DFT results

When Al on Zr's site next to N on O's site in HfZrO4 [Pc] (an ordered alloy, in its lowest form at each charge) is calculated with DD-r2SCAN (remark: not checked against measurements), the relaxation volume (charge state +1, electron reservoir at the VBM) is 0.9 Å^3 and the relaxation volume of the defect with charge +1, electron chemical potential at the CBM is 3.1 Å^3. We ran DFT-r2SCAN on an O atom (bonded to 2 In, 1 Ga and 1 Zn; 2.93 Å from the defect) at an O vacancy holding one H (charge -1; as H on metal; the missing O was bonded to 2 In and 1 Ga; nearest metals Ga at 1.7 Å, In at 1.8 Å, In at 2.2 Å, Ga at 3.3 Å and Zn at 3.5 Å) in amorphous InGaZnO4 (cooled at 3 K/ps) (remark: such values missed their lab check; a learned potential made the glass; it may ionize in a larger cell; metals trap two of the electrons, and in HSE06 such forms are almost never as stable as charge +1) and found that its ¹⁷O quadrupolar coupling constant C_Q is -2.43 MHz and its EFG asymmetry parameter η is 0.55. When the gas-phase reaction Rh(allyl)(chd) → Rh(allyl) + chd (chd: 1,3-cyclohexadiene) is calculated with ωB97M-V//PBE0-D3(BJ) in PySCF (remark: not checked against measurements), the bond dissociation enthalpy at 298 K is 229.5 kJ mol⁻¹. When dissociative electron attachment to gas-phase BrCN yielding CBr⁻ + N (parent molecule: cyanogen bromide) is calculated with ωB97M-V//ωB97X-D3(BJ) (remark: not checked against measurements), the 0 K thermochemical threshold energy is 6.64 eV. When the reaction Hf(hfac)4* → Hf vacancy + Hf(hfac)4(g) at a top Hf atom (originally bonded to 4 O and 3 Cl) on chlorinated monoclinic HfO2(-111), with 9.2 Cl per nm² (1.31 nm² cell) is calculated with ωB97M-V//r2SCAN+rVV10 (remark: not checked against measurements; crowded by its periodic images; includes the strain of a crowded layer; may include a rearrangement of the surface), the desorption energy of the etching product is 1.82 eV. When CrCp2 adsorbed on hydroxylated α-Al2O3(0001), with 15.3 bridging OH per nm² (coverage 0.73 per nm², intact) is calculated with r2SCAN+rVV10, the net atoms-in-molecules (Bader) charge on the adsorbate is 0.00 e, the E$_{vac}$(after adsorption) − E$_{vac}$(before adsorption) is 0.17 eV and the absolute net spin population of the adsorbate from Hirshfeld analysis is 1.98 μB. When an In atom (neighbours O at 2.01, 2.11, 2.20, 2.25 and 2.26 Å; nearest metal Zn at 2.96 Å; 2.32 Å from the defect) at an O vacancy (charge +1; the missing O was bonded to 1 In, 1 Ga and 2 Zn; nearest metals Zn at 1.7 Å, Zn at 2.0 Å, In at 2.3 Å, Ga at 2.9 Å and Ga at 3.7 Å) in amorphous oxide with a metal composition of In:Ga:Zn = 1:1:2 is calculated with LAK on r2SCAN geometries (remark: a learned potential made the glass; this form is never the stable one in HSE06), the local s spin magnetization inside the PAW sphere is 0.001 electrons, the atomic p spin population (PAW sphere) is 0.007 electrons and the d spin density integrated over the atom's PAW sphere is 0.008 electrons. We ran DFT-HSE06 on vacant O site near the boundary between non-crystalline Al$_{2}$O$_{3}$ and non-crystalline In$_{3}$GaZn$_{2}$O$_{8}$ (1.3 Å from interface 1 on the amorphous Al$_{2}$O$_{3}$ side) (remark: one site in one model; one charge is only metastable; a nearby site is lower; a lower state of another sort isn't counted; a lower structure may be missing; this method missed its lab check) and found that its +2/+1 CTL referenced to the VBM of amorphous In$_{3}$GaZn$_{2}$O$_{8}$ is 3.48 eV and its +2/0 CTL referenced to the VBM of amorphous In$_{3}$GaZn$_{2}$O$_{8}$ is 3.09 eV.